Simulation summary

Within HSE12, CdSe (space group Fm-3m) (+2% biaxial strain in the (001) plane) (remark: doubtful) is found to have a calculated bandgap of 0.7 eV. In the lab, unstrained CdSe (phase not stated) shows a band gap of 1.73 eV (bulk macrocrystals).
lanthanum platinum tin silicide (LaPtSn$_{2}$Si) (space group I4mm) was studied in PET-OMat-S (machine-learned potential), where its G$_{H}$ equals 32.26 GPa, its Hill-averaged Young's modulus equals 85.92 GPa, its elastic stiffness c11 equals 125.3 GPa, its elastic stiffness c12 equals 59.59 GPa, its elastic stiffness c13 equals 67.44 GPa and its elastic stiffness c33 equals 127.0 GPa.
Within HSE06, Li3YAs2 (space group P-3m1) is found to have a K$_{0}$ of 59 GPa.
strontium barium sulfide (SrBa$_{3}$S$_{4}$) (space group Cmmm) was studied in MACE-MPA-0 (machine-learned potential), where its volume per atom equals 32 Å3/atom.
yttrium gold silicide (Y$_{2}$Au$_{3}$Si) (space group R$\bar{3}$m) was studied in HSE06, where its electronic density of states near the Fermi level (within about 0.2 eV) equals 0.446 states/eV per atom.
Within HSEsol+SOC, Cs$_{2}$GeP$_{2}$ (space group Ibam) (-3.6% (100) biaxial strain) is found to have a volume per atom of 32 Å3/atom.
SrCuBiSe3 (space group P21/m) was studied in HSE06, where its calculated E$_{g}$^dir equals 1.552 eV.
Within B3LYP, magnesium yttrium fluoride (MgY$_{2}$F$_{8}$) (space group C2/m) is found to have a calculated bandgap of 9.7 eV.